DFT results

formula & space group & theory & degree of spin polarisation around E$_F$ [%] & largest on-site spin moment [Bohr magnetons] \\
\hline
cubic MoNi$_7$ & No. 225 & GGA-PBEsol & -25.78 & 0.661 \\